compound	symmetry	theory	result
Fe6O7F5	C2	r2SCAN+U	bandgap pressure coefficient α<sub>P</sub> -8.6 meV/GPa; computed band gap volume deformation potential 1.01 eV; computed volume deformation potential of the minimum direct band gap 0.88 eV; d ln M/d ln V 0.16; hydrostatic bulk modulus 117 GPa
Sc<sub>3</sub>Ti<sub>2</sub>NbN<sub>6</sub>	C2/m, no. 12	r²SCAN	real part of the relative permittivity at 633 nm -5.0; ε″(633 nm) 4.1
C10H11CdNO8	P-1	r2SCAN+rVV10	single-crystal elastic constant C24 -5.8 GPa; single-crystal elastic constant C25 -1.7 GPa; single-crystal elastic constant C26 13.9 GPa; single-crystal elastic constant C34 0.4 GPa; single-crystal elastic constant C35 5.8 GPa; single-crystal elastic constant C36 1.3 GPa
BaAgP	P2<sub>1</sub>3, no. 198	r2SCAN+rVV10	single-crystal elastic constant C11 57.1 GPa; single-crystal elastic constant C12 40.9 GPa; single-crystal elastic constant C44 26.9 GPa
NaInSnF6	P42nm	r²SCAN	average Bader charge of Na 0.91 e; average Bader charge of In 2.19 e; average Bader charge of Sn 1.69 e; average Bader charge of F -0.80 e
CaTi<sub>2</sub>SnO<sub>6</sub>	Amm2, no. 38	r²SCAN	B/G 1.80; longitudinal sound velocity v<sub>L</sub> 6.04 km s⁻¹; transverse elastic wave velocity v<sub>t</sub> 3.41 km s⁻¹; average elastic wave velocity v<sub>m</sub> 3.79 km s⁻¹; Θ<sub>D</sub> 482 K; minimum lattice thermal conductivity 1.3 W/m·K
LaNi<sub>2</sub>Cu<sub>2</sub>	I4/mmm, no. 139	r²SCAN	V<sub>zz</sub>(La) 0.27 ×10²¹ V/m²; EFG asymmetry parameter η at the La site 0.00; size of the La NMR quadrupolar coupling C<sub>Q</sub> 1.33 MHz; La NQR frequency ν<sub>NQR</sub> (highest line) 0.286 MHz; V<sub>zz</sub>(Ni) -3.47 ×10²¹ V/m²; EFG asymmetry parameter η at the Ni site 0.00
HfCrGe	P-62m, no. 189	r²SCAN	germanium 4p occupation number per atom 3.1; mean energy of the filled germanium 4p states measured from the Fermi level -3.41 eV